We ran DFT (r2SCAN) on the 119Sn Mössbauer spectrum of Zr3Nb2Sn3 in P63/mcm and found that its isomer shift against CaSnO3 or SnO2 (Sn) is 1.61 mm/s, its quadrupole splitting (Sn) is -0.91 mm/s, its field gradient Vzz (Sn) is 10.3 ×10²¹ V/m² and its field gradient's asymmetry (Sn) is 0.63.

We ran r2SCAN+rVV10 on the 119Sn Mössbauer parameters of strontium lead tin chloride SrPbSn$_2$Cl$_8$ in No. 2 and found that its isomer shift against CaSnO3 or SnO2 (Sn) is 4.02 mm/s, its quadrupole splitting (Sn) is 0.73 mm/s, its field gradient Vzz (Sn) is -8.58 ×10²¹ V/m² and its field gradient's asymmetry (Sn) is 0.34.